{"compound": "interstitial O2 in low-density a-InGaZnO4 (5.24 g/cm³)", "system": "site bordering a void, geometry at charge 0: spin-triplet O2, one O without metal bonds, the other with d(O–Zn) = 2.40 Å", "method": "r2SCAN", "remark": "a learned potential made the glass; not checked against measurements, and a related check on crystals missed; one site in one model", "effective U parameter (correlation energy) [eV]": 0.19}
{"compound": "Si dangling bond back-bonded to three C atoms near the SiO2/4H-SiC(11-20) interface", "system": "interface 1, 0.8 Å inside the 4H-SiC", "method": "HISS", "remark": "one site in one model; the same calculation in HSE06 failed its lab check", "effective correlation energy U_eff at charge state 0 [eV]": 1.48}